DFT results

| Crystal | Space group | Theory | Computed k-mesh bandgap (can be wider than the actual bandgap, values under 0.1 eV given as 0) [eV] |
|---|---|---|---|
| Ag5CrNi4O10 | P-1 | PBE+U | 0.00 |
| Cs₃FeF₅ | P4/mbm | PBE+U | 3.83 |
| Fe₅SiC₂ | Fmm2 | GGA-PBE | 0.00 |
| MnCr₂VO₈ | C2/m | r²SCAN | 0.18 |